First-principles data

- Au<sub>3</sub>La [Fm-3m, No. 225]: WC V/N 22 Å^3/atom
- InGa5As2Sb4 [P3m1]: PET-MAD-S 1.6 (machine-learned potential) V/N 28 Å^3/atom
- Cs<sub>2</sub>AgAlCl<sub>6</sub> [Fm-3m, No. 225]: MACE-MPA-0 (machine-learned potential) V/N 28 Å^3/atom
- Mn<sub>2</sub>FeNi [P4/mmm, No. 123]: MEAM (force field) V/N 12 Å^3/atom